Simulation summary

Formula; Symmetry; Method; Result
monoclinic Cs2Na3LiAs2; Pm, No. 6; DFT-HSE06; mean nearest-neighbour (NN) distance of arsenic for a coordination number of 6 2.934 Å
Nb2AsP; Pc; DFT-r2SCAN; "mean nearest-neighbour (NN) distance of arsenic for a coordination number of 6 2.593 Å; mean nearest-neighbour (NN) distance of phosphorus for a coordination number of 6 2.577 Å"
monoclinic Sc6As2PSe3; C2/m, No. 12; DFT-r2SCAN; "mean nearest-neighbour (NN) distance of arsenic for a coordination number of 6 2.739 Å; mean nearest-neighbour (NN) distance of phosphorus for a coordination number of 6 2.676 Å"